C10H6N2O2 (space group P-1) by HSE06+D3(BJ) -> computed energy gap 2.69 eV
ordered Cd0.5Zn0.5Te (space group P3m1) by PBEsol -> computed energy gap 0.75 eV